We ran rev-vdW-DF2 on Cu(Me-amd) adsorbed on Al-terminated θ-CuAl2(001) precovered with 21.9 Cu per nm² (1.46 nm² cell, Me-amd: N,N'-dimethylacetamidinate) (remark: the surface itself rearranges; the layer rearranges into a lower form than its reference; an adsorbed state may be short-lived; the layer has a lower arrangement that the search missed; the layer is metastable) and found that its ΔΦ_ads is -0.87 eV and its highest adsorbate normal-mode frequency (harmonic approximation) is 3061 cm^-1.
When Al(CH3)3 adsorbed on Al-terminated Al3Ta(110) precovered with 8.6 C per nm² (supercell area of 1.4 nm²) is calculated with rev-vdW-DF2 (remark: the surface itself rearranges; the layer rearranges into a lower form than its reference; an adsorbed state may be short-lived; it may split as it lands; the layer has a lower arrangement that the search missed; may include a further rebuilding of the surface), the ΔΦ_ads is -0.01 eV and the highest adsorbate normal-mode frequency (harmonic approximation) is 3007 cm^-1.
When N2O/Al(111), clean surface (molecularly adsorbed at 0.91 per nm²) is calculated with r2SCAN+rVV10 (remark: at best metastable, as a reacted form is lower in r2SCAN+rVV10), the change in work function on adsorption (ΔΦ) is 0.37 eV.